transition-state theory on optB88-vdW//r2SCAN+rVV10 run on methylated a-SiO2 representing SiOCH, with surface densities of 2.8 nm⁻² for Si-CH3 and 1.4 nm⁻² for OH, reaction O-[C3H9Si]* + Ni(dmap)2 → O-Ni(dmap)* + [C3H9Si]dmap (Ni(dmap)2 = bis(1-dimethylamino-2-propoxo)nickel) at a full inhibitor layer of (dimethylamino)trimethylsilane (bound by SiMe3(NMe2) + H* → SiC3H9* + C2H7N; 0.7 per nm²), surface cell area 1.45 nm², p = 10 Pa (remark: not checked against measurements; an unconfirmed saddle; one patch of a glass that a learned potential made; the separated products may be too high; the slab may have a lower form; with estimated vibrations) finished: log10 of the net rate per site in s⁻¹, ignoring competing reactions (150 °C) = -15.5, log10 of the net rate per site in s⁻¹, ignoring competing reactions (250 °C) = -12.8, log10 of the net rate per site in s⁻¹, ignoring competing reactions (350 °C) = -10.9
transition-state theory on ωB97M-V//r2SCAN+rVV10 run on hydroxylated w-ZnO(0001) with 5.6 bridging OH nm⁻², reaction [C4H9S]* + HfCl4 → Cl* + [C4H9S]HfCl3 at a full inhibitor layer of butanethiol (bound by BuSH + OH* → C4H9S* + H2O; 5.5 per nm²), less one molecule per cell,, surface cell area 1.44 nm², p = 10 Pa (remark: not checked against measurements; no saddle was found; other bonds change too; the adsorbed product is only the whole precursor, with a bridging ligand; the polar slab has an unscreened field; the products lie above the transition state; with estimated vibrations) finished: log10 of the net rate per site in s⁻¹, ignoring competing reactions (150 °C) = -9.8, log10 of the net rate per site in s⁻¹, ignoring competing reactions (250 °C) = -6.7, log10 of the net rate per site in s⁻¹, ignoring competing reactions (350 °C) = -4.7
transition-state theory on r2SCAN+rVV10 run on bare cubic TaN(100), distorted, reaction Ru(EtCp)2 → Ru(EtCp)* + EtCp* (Ru(EtCp)2 = bis(ethylcyclopentadienyl)ruthenium), 1.54 nm² cell, gas at 10 Pa (remark: this method missed its lab check on sticking probabilities; a higher saddle may lie on the way; a structure isn't fully relaxed; the ideal slab's distortion is peculiar to this cell; the saddle may be that of another motion) finished: log10 of the net rate per site in s⁻¹, ignoring competing reactions (150 °C) = 1.8, log10 of the net rate per site in s⁻¹, ignoring competing reactions (250 °C) = 1.4, log10 of the net rate per site in s⁻¹, ignoring competing reactions (350 °C) = 1.0, log10 of the net rate per site in s⁻¹, ignoring competing reactions (450 °C) = 0.7
transition-state theory on r2SCAN+rVV10 run on amorphous Si3N4 with 4.3 NH2 and 4.3 NH per nm², reaction [C7H5O2]* + Hf(NMe2)4 → NMe2* + [C7H5O2]Hf(NMe2)3 (Hf(NMe2)4 = tetrakis(dimethylamido)hafnium) at a full inhibitor layer of benzoic acid (bound by PhCOOH + NH2* → C7H5O2* + NH3; 4.3 per nm²), 1.16 nm² cell, gas at 10 Pa (remark: not checked against measurements; from a constrained structure, not a true saddle; its edge-sharing tetrahedra may be unusually reactive; one patch of a glass that a learned potential made; the final products' energy is unknown; the slab has a lower form; with estimated vibrations) finished: log10 of the net rate per site in s⁻¹, ignoring competing reactions (150 °C) = -113.1, log10 of the net rate per site in s⁻¹, ignoring competing reactions (250 °C) = -92.8, log10 of the net rate per site in s⁻¹, ignoring competing reactions (350 °C) = -79.0
transition-state theory on optB88-vdW//r2SCAN+rVV10 run on clean Cu(111), reaction [C6H6N]* + AlHMe2 → Me* + [C6H6N]AlHMe (AlHMe2 = hydridodimethylaluminium) at a full inhibitor layer of aniline (bound by aniline → C6H6N* + ½ H2; 5.4 per nm²), surface cell area 1.48 nm², p = 10 Pa (remark: not checked against measurements; a lower path may exist; an inhibitor lifts off the surface, over an unknown barrier; from a constrained structure, not a true saddle; includes a rearrangement of the surface; its electronic state is in doubt; the final products' energy is unknown; the top may be a constrained point on the way into the layer; with estimated vibrations) finished: log10 of the net rate per site in s⁻¹, ignoring competing reactions (150 °C) = -38.3, log10 of the net rate per site in s⁻¹, ignoring competing reactions (250 °C) = -30.8, log10 of the net rate per site in s⁻¹, ignoring competing reactions (350 °C) = -25.7
transition-state theory on optB88-vdW//r2SCAN+rVV10 run on bare Ru(0001), reaction Al(iBu)3 → C12H26Al* + H* (by C-H scission; Al(iBu)3 = triisobutylaluminium) at a full inhibitor layer of butanethiol (bound by BuSH → C4H9S* + ½ H2; 5.7 per nm²), 1.57 nm² cell, gas at 10 Pa (remark: not checked against measurements; from a constrained structure, not a true saddle; the final products' energy is unknown; the inhibitors move aside, over an unknown barrier; with estimated vibrations) finished: log10 of the net rate per site in s⁻¹, ignoring competing reactions (150 °C) = -36.7, log10 of the net rate per site in s⁻¹, ignoring competing reactions (250 °C) = -30.2, log10 of the net rate per site in s⁻¹, ignoring competing reactions (350 °C) = -25.7
transition-state theory on optB88-vdW//r2SCAN+rVV10 run on hydroxylated monoclinic ZrO2(-111), with 4.5 bridging OH per nm², carrying the product of Ru(chd)(CO)3 → Ru(chd)(CO)2* + CO, reaction Ru(chd)(CO)2* + H2 → Ru(chd)(CO)2(H2) (which leaves the surface), surface cell area 1.33 nm², p = 10 Pa (remark: not checked against measurements) finished: log10 of the net rate per site in s⁻¹, ignoring competing reactions (150 °C) = -4.1, log10 of the net rate per site in s⁻¹, ignoring competing reactions (250 °C) = -2.4, log10 of the net rate per site in s⁻¹, ignoring competing reactions (350 °C) = -1.3, log10 of the net rate per site in s⁻¹, ignoring competing reactions (450 °C) = -0.5
transition-state theory on optB88-vdW//r2SCAN+rVV10 run on clean TiN(100) surface, reaction [I]* + Ru(EtCp)2 → EtCp* + [I]Ru(EtCp)* (Ru(EtCp)2 = bis(ethylcyclopentadienyl)ruthenium) at a full inhibitor layer of iodoethane (bound by EtI → C2H5* + I*; 1.7 per nm²), less one molecule per cell,, surface cell area 1.78 nm², p = 10 Pa (remark: not checked against measurements; the product can fall back, so it assumes a further step that takes 1 s; with estimated vibrations) finished: log10 of the net rate per site in s⁻¹, ignoring competing reactions (150 °C) = -12.2, log10 of the net rate per site in s⁻¹, ignoring competing reactions (250 °C) = -9.9, log10 of the net rate per site in s⁻¹, ignoring competing reactions (350 °C) = -10.1
transition-state theory on optB88-vdW//r2SCAN+rVV10 run on Cu2O(100) with 5.6 bridging OH/nm² (model of native copper oxide), reaction O-H* + Ru(EtCp)2 → O-Ru(EtCp)* + EtCpH (Ru(EtCp)2 = bis(ethylcyclopentadienyl)ruthenium), surface cell area 1.43 nm², p = 10 Pa (remark: r2SCAN+rVV10 missed its lab check on sticking probabilities) finished: log10 of the net rate per site in s⁻¹, ignoring competing reactions (150 °C) = -12.4, log10 of the net rate per site in s⁻¹, ignoring competing reactions (250 °C) = -10.2
transition-state theory on r2SCAN+rVV10 run on bare Mo(110), reaction [C6H5N]H* + Si(NCO)4 → [C6H5N]Si(NCO)3* + HNCO at a full inhibitor layer of aniline (bound by aniline → C6H6N* + ½ H2; 2.6 per nm²), 1.54 nm² cell, gas at 10 Pa (remark: not checked against measurements; a higher saddle may lie on the way; no saddle was found; the products lie above the transition state; with estimated vibrations) finished: log10 of the net rate per site in s⁻¹, ignoring competing reactions (150 °C) = -9.0, log10 of the net rate per site in s⁻¹, ignoring competing reactions (250 °C) = -8.5, log10 of the net rate per site in s⁻¹, ignoring competing reactions (350 °C) = -8.1
transition-state theory on HSE06-D3(BJ)//r2SCAN+rVV10 run on amorphous HfO2 with 6.7×10¹⁴ OH/cm², reaction O-H* + Hf(MeCp)2Me(OMe) → O-Hf(MeCp)2Me* + MeOH (Hf(MeCp)2Me(OMe) = methoxo(methyl)bis(methylcyclopentadienyl)hafnium) at a full inhibitor layer of ethanol (bound by EtOH + OH* → C2H5O* + H2O; 5.9 per nm²), less one molecule per cell,, surface cell area 1.19 nm², p = 10 Pa (remark: not checked against measurements; a spectator ligand has slipped on or left its metal; one patch of a glass that a learned potential made; with estimated vibrations) finished: log10 of the net rate per site in s⁻¹, ignoring competing reactions (150 °C) = -26.3, log10 of the net rate per site in s⁻¹, ignoring competing reactions (250 °C) = -22.1, log10 of the net rate per site in s⁻¹, ignoring competing reactions (350 °C) = -19.2
transition-state theory on rev-vdW-DF2//r2SCAN+rVV10 run on clean W(110), reaction SiH(NMe2)3 → Si(NMe2)3* + H* (SiH(NMe2)3 = tris(dimethylamino)silane) at a full inhibitor layer of aniline (bound by aniline → C6H6N* + ½ H2; 2.7 per nm²), less one molecule per cell,, surface cell area 1.48 nm², p = 10 Pa (remark: not checked against measurements; assumes that the H is carried off; with estimated vibrations) finished: log10 of the net rate per site in s⁻¹, ignoring competing reactions (150 °C) = 0.0, log10 of the net rate per site in s⁻¹, ignoring competing reactions (250 °C) = -0.8, log10 of the net rate per site in s⁻¹, ignoring competing reactions (350 °C) = -1.3
transition-state theory on HSE06-D3(BJ)//r2SCAN+rVV10 run on native cobalt oxide, modelled as wurtzite CoO(0001) with 5.7 bridging OH/nm², reaction O-H* + HfCl4 → O-HfCl3* + HCl at a full inhibitor layer of 3-hexyne (bound by hexyne + H* → C6H11*; 2.8 per nm²), less one molecule per cell,, surface cell area 1.40 nm², p = 10 Pa (remark: not checked against measurements; from a constrained structure, not a true saddle; the products lie above the transition state; with estimated vibrations) finished: log10 of the net rate per site in s⁻¹, ignoring competing reactions (150 °C) = -0.6, log10 of the net rate per site in s⁻¹, ignoring competing reactions (250 °C) = 2.0, log10 of the net rate per site in s⁻¹, ignoring competing reactions (350 °C) = 3.6
transition-state theory on rev-vdW-DF2//r2SCAN+rVV10 run on clean Co(0001), reaction [C2H3O2]* + CoCp2 → C5H5* + [C2H3O2]Co(C5H5)* (CoCp2 = bis(cyclopentadienyl)cobalt) at a full inhibitor layer of acetic acid (bound by AcOH → C2H3O2* + ½ H2; 6.8 per nm²), less one molecule per cell,, surface cell area 1.47 nm², p = 10 Pa (remark: not checked against measurements; an unconfirmed saddle; its electronic state is in doubt; the product can fall back, so it assumes a further step that takes 1 s; with estimated vibrations) finished: log10 of the net rate per site in s⁻¹, ignoring competing reactions (150 °C) = -18.0, log10 of the net rate per site in s⁻¹, ignoring competing reactions (250 °C) = -17.1, log10 of the net rate per site in s⁻¹, ignoring competing reactions (350 °C) = -16.4
transition-state theory on r2SCAN+rVV10 run on clean Rh(111), reaction Hf(NMe2)4 → C8H23HfN4* + H* (by C-H scission; Hf(NMe2)4 = tetrakis(dimethylamido)hafnium), surface cell area 0.99 nm², p = 10 Pa (remark: this method missed its lab check on sticking probabilities; assumes that the H is carried off; crowded by its periodic images; r2SCAN+rVV10's magnetism here may be an artefact) finished: log10 of the net rate per site in s⁻¹, ignoring competing reactions (150 °C) = 4.1, log10 of the net rate per site in s⁻¹, ignoring competing reactions (250 °C) = 4.1, log10 of the net rate per site in s⁻¹, ignoring competing reactions (350 °C) = 4.0, log10 of the net rate per site in s⁻¹, ignoring competing reactions (450 °C) = 4.0
transition-state theory on r2SCAN+rVV10 run on Si(110), with one H on each top Si atom, reaction Si-H* + HfCp(NMe2)3 → Si-Hf(NMe2)3* + CpH (HfCp(NMe2)3 = (cyclopentadienyl)tris(dimethylamido)hafnium), 1.25 nm² cell, gas at 10 Pa (remark: this method missed its lab check on sticking probabilities; with estimated vibrations) finished: log10 of the net rate per site in s⁻¹, ignoring competing reactions (150 °C) = -24.5, log10 of the net rate per site in s⁻¹, ignoring competing reactions (250 °C) = -20.3, log10 of the net rate per site in s⁻¹, ignoring competing reactions (350 °C) = -17.5, log10 of the net rate per site in s⁻¹, ignoring competing reactions (450 °C) = -15.4
transition-state theory on rev-vdW-DF2//r2SCAN+rVV10 run on disordered RuO2 layer on Ru(0001), with 3.8 OH per nm² (a model of ruthenium's native oxide), reaction Ru(tmm)(CO)3 → Ru(tmm)(CO)2* + CO (Ru(tmm)(CO)3 = tricarbonyl(trimethylenemethane)ruthenium) at a full inhibitor layer of butylphosphonic acid (bound by BuPO3H2 + OH* → PC4H10O3* + H2O; 3.8 per nm²), less one molecule per cell,, surface cell area 1.57 nm², p = 10 Pa (remark: not checked against measurements; from a constrained structure, not a true saddle; its electronic state is in doubt; one patch of a glass that a learned potential made; the final products' energy is unknown; the reference layer relaxed to a lower form; with estimated vibrations) finished: log10 of the net rate per site in s⁻¹, ignoring competing reactions (150 °C) = -42.6, log10 of the net rate per site in s⁻¹, ignoring competing reactions (250 °C) = -34.6, log10 of the net rate per site in s⁻¹, ignoring competing reactions (350 °C) = -29.2
transition-state theory on r2SCAN+rVV10 run on amorphous Al2O3 with 7.2 OH per nm², reaction WOCl4 → WOCl3* + Cl* at a full inhibitor layer of aniline (bound by aniline + OH* → C6H6N* + H2O; 4.5 per nm²), 1.11 nm² cell, gas at 10 Pa (remark: not checked against measurements; from a constrained structure, not a true saddle; one patch of a glass that a learned potential made; the final products' energy is unknown; the slab has a lower form; with estimated vibrations) finished: log10 of the net rate per site in s⁻¹, ignoring competing reactions (250 °C) = -38.9, log10 of the net rate per site in s⁻¹, ignoring competing reactions (400 °C) = -30.7, log10 of the net rate per site in s⁻¹, ignoring competing reactions (550 °C) = -25.4
transition-state theory on rev-vdW-DF2//r2SCAN+rVV10 run on H-terminated Si0.5Ge0.5(100)-(2×1) (one H per dimer atom), reaction Ge-H* + Hf(NEtMe)4 → Ge-Hf(NEtMe)3* + HNEtMe (Hf(NEtMe)4 = tetrakis(ethylmethylamido)hafnium), surface cell area 1.22 nm², p = 10 Pa (remark: this method missed its lab check on sticking probabilities; crowded by its periodic images; one random arrangement of the alloy) finished: log10 of the net rate per site in s⁻¹, ignoring competing reactions (150 °C) = 2.6, log10 of the net rate per site in s⁻¹, ignoring competing reactions (250 °C) = 1.6, log10 of the net rate per site in s⁻¹, ignoring competing reactions (350 °C) = 0.9, log10 of the net rate per site in s⁻¹, ignoring competing reactions (450 °C) = 0.3
transition-state theory on optB88-vdW//r2SCAN+rVV10 run on clean Pt(111), reaction Ru(EtCp)(NC4H4) → Ru(EtCp)* + NC4H4* (Ru(EtCp)(NC4H4) = (ethylcyclopentadienyl)(pyrrolyl)ruthenium), surface cell area 1.07 nm², p = 10 Pa (remark: r2SCAN+rVV10 missed its lab check on sticking probabilities; a lower, reacted state exists; its electronic state is in doubt; with estimated vibrations) finished: log10 of the net rate per site in s⁻¹, ignoring competing reactions (150 °C) = 4.2, log10 of the net rate per site in s⁻¹, ignoring competing reactions (250 °C) = 4.0, log10 of the net rate per site in s⁻¹, ignoring competing reactions (350 °C) = 3.6, log10 of the net rate per site in s⁻¹, ignoring competing reactions (450 °C) = 2.8
transition-state theory on rev-vdW-DF2//r2SCAN+rVV10 run on amorphous MoO3 with 4.1 OH per nm² (a model of molybdenum's native oxide), carrying the product of Ru(dmbd)(CO)3 → Ru(dmbd)(CO)2* + CO, reaction Ru(dmbd)(CO)2* + H2 → RuH(CO)2(dmbd·H)*, surface cell area 1.46 nm², p = 10 Pa (remark: not checked against measurements; from a constrained structure, not a true saddle; its electronic state is in doubt; one patch of a glass that a learned potential made; the precursor's own reaction is doubtful; the product can fall back, so it assumes a further step that takes 1 s; with estimated vibrations) finished: log10 of the net rate per site in s⁻¹, ignoring competing reactions (150 °C) = -8.7, log10 of the net rate per site in s⁻¹, ignoring competing reactions (250 °C) = -9.1, log10 of the net rate per site in s⁻¹, ignoring competing reactions (350 °C) = -9.4, log10 of the net rate per site in s⁻¹, ignoring competing reactions (450 °C) = -9.5
transition-state theory on HSE06-D3(BJ)//r2SCAN+rVV10 run on hydroxylated rutile SnO2(110), with 4.7 terminal OH and 4.7 bridging OH per nm², reaction O-H* + Ru(tmm)(CO)3 → O-Ru(CO)3(tmm·H)* (Ru(tmm)(CO)3 = tricarbonyl(trimethylenemethane)ruthenium), 1.29 nm² cell, gas at 10 Pa (remark: r2SCAN+rVV10 missed its lab check on sticking probabilities; a lower path may exist; other bonds change too; sensitive to the slab's thickness; the product can fall back, so it assumes a further step that takes 1 s) finished: log10 of the net rate per site in s⁻¹, ignoring competing reactions (150 °C) = -11.4, log10 of the net rate per site in s⁻¹, ignoring competing reactions (250 °C) = -11.8, log10 of the net rate per site in s⁻¹, ignoring competing reactions (350 °C) = -12.2, log10 of the net rate per site in s⁻¹, ignoring competing reactions (450 °C) = -12.4
transition-state theory on r2SCAN+rVV10 run on amorphous WO3 with 4.1 OH per nm² (a model of tungsten's native oxide), carrying the product of O-H* + Ru(EtCp)(dmpd) → O-Ru(EtCp)* + Hdmpd, reaction Ru(EtCp)* + H2 → RuH* + EtCpH, surface cell area 1.46 nm², p = 10 Pa (remark: not checked against measurements; a lower path may exist; a structure isn't fully relaxed; one patch of a glass that a learned potential made; the precursor's own reaction is doubtful; the product can fall back, so it assumes a further step that takes 1 s; with estimated vibrations) finished: log10 of the net rate per site in s⁻¹, ignoring competing reactions (150 °C) = -12.0, log10 of the net rate per site in s⁻¹, ignoring competing reactions (250 °C) = -11.9, log10 of the net rate per site in s⁻¹, ignoring competing reactions (350 °C) = -11.8, log10 of the net rate per site in s⁻¹, ignoring competing reactions (450 °C) = -11.8